Q: What does HSE06 give for amorphous In-Zn-O (In:Zn = 2:1) containing one interstitial O2 molecule (remark: a learned potential made the glass; not checked against measurements, and a related check on crystals missed)?
A: The standard deviation of the effective electron-electron correlation energy U over near-void sites is 0.42 eV.

Q: What does HSE06 (relaxed in HSE06) give for an interstitial O2 molecule in a-InGaZnO of composition In:Ga:Zn = 1:4:1 (remark: a learned potential made the glass; not checked against measurements, and a related check on crystals missed)?
A: The standard deviation of the effective electron-electron correlation energy U over near-void sites is 0.46 eV.